First-principles data

HSE06 gives a F–Zn defect pair (FO–ZnAl) in α-alumina [R-3c] a total spin moment for q = +1 of 1 μ_B, a total spin moment for q = 0 of 0 μ_B and a total spin moment for q = -2 of 0 μ_B.
r2SCAN predicts that a (0001)-oriented Mg3Sc6O surface [R-3m] (a half layer of O termination above 3 Sc) has a work function of 3.71 eV.